Computed values

formula  space group  case  functional  remark  substitutional energy [eV]
trigonal calcium silver selenide CaAg2Se2  P-3m1  Ca-site Bi (BiCa), 1 in every 6 substituted  DFT-PBEsol  -  4.39
trigonal I2Sr2Te  P-3m1  Te-site Se (SeTe), 1 in every 7 substituted  rVV10  -  -0.57
tetragonal BaLaAu4 intermetallic  I-4m2  Au-site Cu (CuAu) (site 1 of 2), 1 in every 20 substituted  DFT-HSE06  -  0.66
tetragonal barium lanthanum copper oxide Ba2LaCu3O7  P4mm  O-site C (CO) (site 3 of 4), 1 in every 28 substituted  DFT-PBEsol  -  6.66
rhombohedral AlAs5B2Ga2  R3m  Ga-site Ge (GeGa) (site 2 of 2), 1 in every 6 substituted  PET-OMat-S (machine-learned potential)  -  0.86
Ca3Pd2Au7  C2/m  Zr substituting for Ca (20-fold site), 1 in 9  BEEF-vdW  doubtful: it includes the strain energy of another functional's geometry  1.98
beta-Li3O4Ta  C2/c  Ta-site Nb (NbTa), 1 in every 4 substituted  DFT-PBEsol  -  0.60
tetragonal O5SiSr3  P4/ncc  Sr-site Bi (BiSr) (6-fold site), 1 in every 12 substituted  PBEsol+D3(BJ)  doubtful: it includes the strain energy of another functional's geometry  5.56
Mo2NbSe4Te2  -  Mo-site W (WMo) (next to 6 Se) in a sheet, 1 in every 6 substituted  DFT-r2SCAN  doubtful: the cells may differ in a second way, such as a distortion that only some of them made, so their differences needn't come from the stated change  0.33
hexagonal tantalum niobium vanadium nitride TaNb2VN4  P-6m2  vanadium-site W (W_V), 1 in every 4 substituted  MS-PBEl  doubtful: it includes the strain energy of another functional's geometry  1.49
tetragonal YSc4Ir5 intermetallic  P4/mmm  Sc-site Mg (MgSc) (8-fold site), 1 in every 16 substituted  DFT-r2SCAN  -  1.27
trigonal Mo2S7TeTi2  P3m1  Ti-site Bi (BiTi) (3-fold site), 1 in every 8 substituted  DFT-r2SCAN  doubtful: it includes the strain energy of another functional's geometry  4.59
Ti2NiAs  P-1  P substituting for As, 1 in 8  DFT-r2SCAN  -  -0.73
tetragonal BaO2  I4/mmm  B substituting for O, 1 in 16  DFT-r2SCAN  -  3.03
SeS2  P1  Te substituting for Se (site 1 of 2), 1 in 12  PBEsol+D3(BJ)  doubtful: it includes the strain energy of another functional's geometry  0.01
hexagonal manganese iridium nitride Mn2IrN  P-6m2  Mn-site Fe (FeMn), 1 in every 18 substituted  DFT-r2SCAN  -  0.68
orthorhombic RhIn5 intermetallic  Pmma  In-site Ag (AgIn) (site 1 of 4), 1 in every 20 substituted  MACE-MPA-0 (machine-learned potential)  -  0.14
orthorhombic yttrium scandium nitride YSc7N8  Pmmm  Sc-site Ti (TiSc) (site 3 of 4), 1 in every 14 substituted  MACE-MPA-0 (machine-learned potential)  -  0.35
PtSSe3Zr  -  Zr-site Y (YZr) in a sheet, 1 in every 6 substituted  DFT-HSE06  doubtful: it includes the strain energy of another functional's geometry  0.54
BaNiRuGe2  I-4m2  Mn substituting for Ru, 1 in 5  DFT-HSE06  -  2.98
Fr2KCdF6  I4/m  Br substituting for F (site 1 of 2), 1 in 18  r2SCAN+D3(BJ)-ATM  doubtful: it includes the strain energy of another functional's geometry  2.28
triclinic strontium hafnium zirconium oxide Sr4Hf3ZrO12  P-1  O-site As (AsO) (site 6 of 6), 1 in every 24 substituted  vdW-DF2  doubtful: it includes the strain energy of another functional's geometry  8.79
ZrMo2ReS8  Pmm2  Fe substituting for Mo (site 2 of 2), 1 in 4  DFT-r2SCAN  doubtful: it includes the strain energy of another functional's geometry  1.93
rhombohedral AlAs2B4P3  R3m  P-site O (OP) (site 1 of 3), 1 in every 12 substituted  DFT-HSE06  doubtful: it includes the strain energy of another functional's geometry  0.14
trigonal ordered Cd0.75Zn0.25S  P3m1  Zn-site Ga (GaZn) (site 1 of 2), 1 in every 6 substituted  BEEF-vdW  doubtful: it includes the strain energy of another functional's geometry  1.02
CsCl-type FeSi  -  Fe-site Co (CoFe), 1 in every 16 substituted  PET-OMat-S (machine-learned potential)  -  0.24
SnSiGe2  P-4m2  Pb substituting for Si (site 1 of 2), 1 in 8  SevenNet-0 (machine-learned potential)  -  0.73
cubic AgCuAl6 intermetallic  Fm-3m  Cu-site Pt (PtCu), 1 in every 4 substituted  N12  doubtful: it includes the strain energy of another functional's geometry  -1.63
π-Al9FeMg3Si5  -  Al-site Cu (CuAl) (3-fold site), 1 in every 18 substituted  DFT-r2SCAN  -  0.25
AuIn2  Fm-3m  Si substituting for Au, 1 in 8  DFT-r2SCAN  doubtful  1.65
cubic Zr2MoCu intermetallic  Fm-3m  Mo-site W (WMo), 1 in every 8 substituted  DFT-HSE06  -  0.51
orthorhombic chromium carbide Cr3C2  Cmcm  Cr-site vanadium (site 1 of 2), 1 in every 18 substituted  PET-OMat-S (machine-learned potential)  -  -0.47